crystal, space group, system, theory, remark, result
tetragonal Ag2CuTaTe4, P-42m, temperature: 300, Boltzmann equation in r2SCAN, -, "mean lattice thermal conductivity at 300 K by the Boltzmann equation in r2SCAN 2.63 W/(m K); lattice thermal conductivity in its worst direction at 300 K by the Boltzmann equation in r2SCAN 2.35 W/(m K); ratio of the best direction's lattice thermal conductivity to the worst's at 300 K by the Boltzmann equation in r2SCAN 1.36; mean width of the phonons, as a share of their frequency, at 300 K by the Boltzmann equation in r2SCAN 2.44 %; share of the lattice thermal conductivity that is tunnelling between modes at 300 K by the Boltzmann equation in r2SCAN 1.49 %"
tetragonal K5TeSe2, I4/m, -, "r2SCAN with independent particles and HSE06's gap, where absorption reaches 1 per μm", "by direct transitions alone, 1.27 eV above the indirect gap", photon energy at which absorption reaches 1 per μm 2.20 eV